{"compound": "3C-SiC (F-43m) containing 1.5×10²¹ cm⁻³ of substitutional Mg_C (3.12% of the C sublattice)", "system": "non-SOC calculation, ordered array of charge-neutral dopants, undoped r2SCAN cell parameters, dopant point group 3m", "method": "r²SCAN", "remark": "not checked against measurements; another form is close in energy, and other methods may prefer it", "calculated gap between the doped cell's filled and empty bands (at the sampled k-points) [eV]": 0.290}